First-principles data

* BaRh2Sb2 in C2/c: r2SCAN+rVV10 mean linear thermal expansion at 300 K in the full quasi-harmonic approximation by r2SCAN 10.9 10⁻⁶/K, share of the positive part of the expansion at 300 K that modes with a negative Grüneisen parameter cancel, by r2SCAN 0.00 %